CoSn2 in I4/mcm, +3% uniaxial strain along [110] by CHGNet 0.3.0 (machine-learned potential) => strain energy 1.465 meV per atom, uniaxial stress (+ tensile, − compressive) 0.868 GPa
Sc<sub>6</sub>CoNi<sub>3</sub>Zn<sub>2</sub> in I4mm, +0.8% (001) biaxial strain by hybrid DFT (HSE06) => calculated E<sub>gap</sub> 0.0 eV
Mg2PbO4 in Fd-3m by DFT-PBEsol => volume per atom 12 Å³ per atom
BTe in P-3m1 by PBEsol+D3(BJ) => calculated E<sub>gap</sub> 0.9 eV